Calculated properties

## ZrNb<sub>2</sub>Co (space group P2<sub>1</sub>/m, No. 11)
r²SCAN results
interband ε2 (0.5 eV): 85
interband ε2 (0.75 eV): 57
interband ε2 (1 eV): 60
interband ε2 (1.25 eV): 46
interband ε2 (1.5 eV): 41
interband ε2 (2 eV): 32

## NiV<sub>2</sub>Te<sub>5</sub> (space group Cmcm, No. 63)
r2SCAN+rVV10 results
sizes of spin moments (with spin-orbit coupling, V): 1.45 μB

## Ba2Pt6GaSb (space group C2/m)
r²SCAN results
electrons per atom (filled shells, Ga 4p): 2.4
band centre from the Fermi level (filled shells, Ga 4p): -3.41 eV
electrons per atom (filled shells, Sb 5s): 1.6
band centre from the Fermi level (filled shells, Sb 5s): -10.59 eV
electrons per atom (filled shells, Sb 5p): 3.5
band centre from the Fermi level (filled shells, Sb 5p): -4.29 eV

## UAsTe (space group P4/nmm)
r2SCAN+rVV10 results
interband ε2 (0.5 eV): 26
interband ε2 (0.75 eV): 21
interband ε2 (1 eV): 25
interband ε2 (1.25 eV): 15
interband ε2 (1.5 eV): 9.7
interband ε2 (2 eV): 7.2

## ScPtGa (space group P-62m, No. 189)
r²SCAN results
formation energy: -1.15 eV/atom

## Cu<sub>2</sub>CdSnTe<sub>3</sub>Se (space group Cm, No. 8)
r2SCAN+rVV10 results
distance to the next valence band: 0.00 eV

## RbFeBr<sub>3</sub> (space group C2/c, No. 15)
r2SCAN+U+rVV10 results
nearest neighbours (Fe–Br): 2.58 Å
nearest neighbours (Rb–Br): 3.56 Å

## Pt9Cu2Zn (space group P4/mmm)
r²SCAN results
interband ε2 (0.5 eV): 108
interband ε2 (0.75 eV): 82
interband ε2 (1 eV): 69
interband ε2 (1.25 eV): 36
interband ε2 (1.5 eV): 29
interband ε2 (2 eV): 21

## Y<sub>5</sub>Bi<sub>4</sub>Te (space group I4/m, No. 87)
r2SCAN+rVV10 results
nearest neighbours (Y–Bi): 3.11 Å
nearest neighbours (Y–Te): 3.13 Å

## Ag15In4Ga (space group P4/mmm)
r²SCAN results
plasma frequency: 7.64 eV
rms Fermi velocity: 11.8 ×10⁵ m/s
resistivity times mean free path: 10.5 ×10⁻¹⁶ Ω m²
lowest plasma frequency: 7.22 eV
highest plasma frequency: 7.85 eV
resistivity times mean free path along best axis: 9.96 ×10⁻¹⁶ Ω m²

## Y3GaAl2 (space group P-3m1)
r²SCAN results
states at the Fermi level per eV per atom of its element (Y 4d): 0.42
states at the Fermi level per eV per atom of its element (Ga 4s): 0.042
states at the Fermi level per eV per atom of its element (Ga 4p): 0.14
states at the Fermi level per eV per atom of its element (Al 3p): 0.15

## Cs<sub>2</sub>Ce<sub>2</sub>VSe<sub>6</sub> (space group C2/m, No. 12)
r2SCAN+rVV10 results
magnetisation: 0.096 T